tetragonal ordered BaZr0.5Ti0.5O3 in P4/mmm, +3% equibiaxial strain in (100) | revTPSS (remark: doubtful) | mh* (harmonic average over directions) 1.246 m_e
trigonal ordered Mg0.25Cd0.25Zn0.5O in P3m1, +2% equibiaxial strain in (11-20) | GGA-PBEsol | mh* (harmonic average over directions) 0.550 m_e | energy relative to the unstrained structure 5.443 meV per atom | average in-plane stress (σxx + σyy)/2 (tensile > 0) 3.530 GPa